Calculations on ordered Mg0.5Hg0.5Se [P1] with r2SCAN+rVV10 shifted to the HSE06 gap yield a n(589 nm) at 21° from the a axis of 2.72, a n(589 nm) at 44° from c of 3.04 and an index of refraction at 589 nm along a principal axis tilted 31° from b of 3.22.